Crystal, Symmetry, System, Method, θCW (linear response) [K]
Sr3CrRuO7, No. 107, transition: Curie, r2SCAN linear response, -270